According to r²SCAN+D4, Bi3SbIn4O12 in Pm has a CBM effective mass of 0.66 mₑ.